Crystal & Method & Remark & Vacuum work function of the electrode cleaved from the insulator [eV] & W_sep (unrelaxed) [J m-2] \\
\hline
AgSi on amorphous Al2O3 & r²SCAN & a learned potential made the glass & 4.36 & 0.993 \\
Cu₃Hf gate electrode on a-Al₂O₃ & r²SCAN & a learned potential made the glass & 3.97 & 1.80 \\